First-principles data

Q: What does r2SCAN meta-GGA give for Fe$_6$GaSi (P4/mmm)?
A: The real relative permittivity (n² − k²) at 633 nm is -0.13.

Q: What does r2SCAN+U give for BaEu2CoO5 (Immm)?
A: The real relative permittivity (n² − k²) at 633 nm is 4.2 and the ε$_2$ at 633 nm is 0.63.

Task: estimate the r2SCAN meta-GGA result for Fe$_4$Co$_5$ (I4/mmm).
Answer: real relative permittivity (n² − k²) at 633 nm -2.7

Task: estimate the r2SCAN meta-GGA result for Fe$_{13}$Si$_3$ (Pm$\bar{3}$m).
Answer: real relative permittivity (n² − k²) at 633 nm -2.0

Task: estimate the r2SCAN meta-GGA result for PuRh2 (Fd-3m).
Answer: real relative permittivity (n² − k²) at 633 nm -9.1 and ε$_2$ at 633 nm 29

Q: What does r2SCAN meta-GGA give for LaRu$_2$Ga$_2$C (P4/mmm)?
A: The real relative permittivity (n² − k²) at 633 nm is 0.24.

Task: estimate the r2SCAN meta-GGA result for HoPdIn (P$\bar{6}$2m).
Answer: real relative permittivity (n² − k²) at 633 nm 0.00